DFT results

When monoclinic GeO₄W (P2₁/c, no. 14) is calculated with DFT (r2SCAN), the mean specific surface energy of the Wulff polyhedron is 0.31 J m-2, the relative area of the most exposed facet family in the Wulff construction is 43 %, the flatness of the Wulff polyhedron is 1.51, the elongation of the Wulff polyhedron is 1.06, the sphericity of the Wulff shape is 0.81 and the formation energy of a 5 nm nanoparticle is -1.899 eV atom⁻¹. We ran DFT (r2SCAN) on monoclinic indium gallium rhenium nitride In₇Ga₁₆ReN₂₄(121̄) (Pm, no. 6) and found that its surface energy is 1.46 J m-2. We ran DFT (r2SCAN) on orthorhombic strontium titanium oxide SrTi₂O₅ (Cmcm, no. 63) and found that its ρ is 3.94 g/cc, its E_compound − E_competing phases is 145 meV/atom and its cohesive energy per atom is 6.42 eV atom⁻¹. When orthorhombic calcium nickel oxide CaNiO₃(021) (Pnma, no. 62) (spin-paired calculation) is calculated with DFT (r2SCAN), the surface energy is 1.45 J m-2. We ran DFT (r2SCAN) on monoclinic cerium bismuth thorium oxide Ce₈BiTh₃O₂₄ (P2/m, no. 10) and found that its G is 71 GPa and its elastic modulus is 190 GPa. We ran DFT (r2SCAN) on orthorhombic intermetallic Nb₂Mn₂FeAl (Cmcm, no. 63) and found that its cell volume per atom is 14.1 Å^3/atom. When tetragonal intermetallic HfPt₅Bi₂(001) (I4/mmm, no. 139) (sites: 2) is calculated with RPA, on RPBE's structures, the RPA adsorption energy of CO is -0.04 eV. When SrLaCoRuSi2 (P-4m2) is calculated with DFT (r2SCAN), the E_f is -0.62 eV atom⁻¹. When tetragonal potassium strontium telluride K₂Sr₈Te₉ (P4/nmm, no. 129) is calculated with vdW-DF-cx, the ρ is 4.58 g/cc and the E_compound − E_competing phases is 34 meV/atom. As measured, Nb2O5 (phase not stated) has an ionisation energy of 7.79 eV. We ran r2SCAN+rVV10 on R-Nb₂O₅(001) (C2/m, no. 12) and found that its valence band maximum below the vacuum level is 8.99 eV. When rhombohedral magnesium nitride Mg₃N₂ (R3̄, no. 148) is calculated with DFT (r2SCAN), the bulk modulus is 97 GPa. When LaDyO2Cl2 (P4mm) is calculated with r2SCAN+rVV10, the E_f is -3.55 eV atom⁻¹.